Simulation summary

r2SCAN+U gives Cl2Cs2I4Pu (C2/m) a Pu–Cl nearest-neighbor distance of 2.59 Å, a Pu–I nearest-neighbor distance of 3.02 Å and a Cs–Cl nearest-neighbor distance of 3.59 Å.
r²SCAN gives Cu3SiSr2 (Pmm2) a Cu–Si nearest-neighbor distance of 2.34 Å, a nearest-neighbour Cu–Cu distance of 2.46 Å, a Sr–Cu nearest-neighbor distance of 3.17 Å and a Sr–Si nearest-neighbor distance of 3.21 Å.
r2SCAN+rVV10 predicts that ZnTc2O8 (P-3m1) has a Tc–O nearest-neighbor distance of 1.69 Å and a Zn–O nearest-neighbor distance of 2.04 Å.
r²SCAN gives ZrVSi (P4/nmm) a V–Si nearest-neighbor distance of 2.55 Å and a Zr–Si nearest-neighbor distance of 2.73 Å.
r²SCAN gives AgCu3In (C2/m) a nearest-neighbour Cu–Cu distance of 2.43 Å, a Cu–In nearest-neighbor distance of 2.66 Å and a nearest-neighbour Ag–Ag distance of 2.82 Å.
r²SCAN predicts that MnPd9In2 (P4/mmm) has a Mn–Pd nearest-neighbor distance of 2.75 Å, a nearest-neighbour Pd–Pd distance of 2.75 Å and a Pd–In nearest-neighbor distance of 2.81 Å.
r2SCAN+rVV10 predicts that Br3RbTl2 (Immm) has a Tl–Br nearest-neighbor distance of 3.30 Å and a Rb–Br nearest-neighbor distance of 3.34 Å.
r²SCAN predicts that EuNi5P3 (Cmcm) has a Ni–P nearest-neighbor distance of 2.15 Å and a Eu–P nearest-neighbor distance of 3.03 Å.